GGA-PBEsol predicts that AlFeBi2O6 (C2/m, monoclinic) has a shortest Al nearest-neighbour distance of 1.878 angstrom and a maximum first-shell Al–neighbour separation r_max of 1.906 angstrom.
GGA-PBE gives GaAl3N4 (Pm) a shortest Al nearest-neighbour distance of 1.889 angstrom and a maximum first-shell Al–neighbour separation r_max of 1.917 angstrom.